compound  case  theory  remark  result
Si(111) with an overlayer of SiO2 (model 2)  Si atom (bonded to 3 O at 1.59 to 1.89 Å and 1 Si at 2.35 Å; 3.3 Å from the defect's centre; 0.6 Å into the amorphous SiO2 from the interface) at a Si dangling bond (backed by three O) (charge +1; 1.0 Å into the amorphous SiO2 from the interface) in a stack  HSE06 ΔSCF  atoms' shifts narrowly missed their lab check; one small model of the interface; the frozen core made Si's shifts 12% too large in test molecules; includes this model's interface dipole  binding-energy shift of the Si 2p photoemission line from its mean position in the defect-free Si interior 3.80 eV
SiO2/4H-SiC(11-20) structure after nitridation  Si atom (bonded to 4 C at 1.88 to 1.91 Å; 4.2 Å from the defect's centre; 5.3 Å into the 4H-SiC from the interface) at interstitial H (charge +1; 1.9 Å into the 4H-SiC from the interface) in a stack  HSE06 ΔSCF  atoms' shifts narrowly missed their lab check; one small model of the interface; the frozen core made Si's shifts 12% too large in test molecules  Si 2p core-level shift relative to the same atom in the defect-free structure 0.40 eV